DFT results

formula & space group & system & functional & remark & result \\
\hline
hexagonal InGaO3 & P6_3/mmc, #194 & Ca(In), 1-in-6 replacement & DFT-LDA & - & net spin magnetic moment per cell 0.983 μ_B; largest on-site spin moment 0.047 μ_B \\
Hf3TaS2Se6 & P2/m, #10 & ultrathin sheet, number of layers: 2 & rVV10 & - & work function φ 5.1 eV \\
TiTa2Fe3 & P4/mmm & Mn substituting for Fe (14-fold site), 1 in 12 & PBEsol+DMFT & - & maximum long-time d-shell magnetic moment in the paramagnetic phase 0.795 μ_B; largest instantaneous d-shell magnetic moment 1.813 μ_B \\
CsLaTe2 & P6_3/mmc, #194 & neutral Te(i), vs. pure elements, 32 atoms/cell & r²SCAN & - & energy of formation 1.1 eV \\
NaSnF2Br & P2_1/m, #11 & - & HSE & - & calculated bandgap energy 4.2 eV \\
scheelite LiYF4(0 0 1) & - & 8.0 Å slab & MGGAC & - & conduction band minimum below the vacuum level 1.2 eV \\
Li2Ba2SbBi(11-20) & P-6m2, #187 & 4.9 Å slab & DFT-LDA & - & ionization potential (IP) 3.0 eV \\
Ba3Rh2BiO9 & P-3m1, #164 & neutral V(O) (next to 1 Rh), vs. pure elements, 30 atoms/cell & DFT-LDA & doubtful: it includes the strain energy of another functional's geometry & energy of formation 2.5 eV \\